formula; case; theory; remark; F 1s binding energy (referenced to the vacuum level of the adsorbate-free surface, calibrated to one measured line) [eV]
fluorinated monoclinic HfO2(-111) surface (18.3 F/nm²); "surface F atom (bonded to Hf; 0.5 Å below the adsorbate-free surface's top heavy atom) beside intact adsorbed BuSH, surface coverage 0.76 nm⁻²"; HSE06 ΔSCF on r²SCAN+rVV10 geometries; "its lab check passed, but had no case like this; the surface is metastable, as it has a lower form; a bond of the surface opens"; 691.16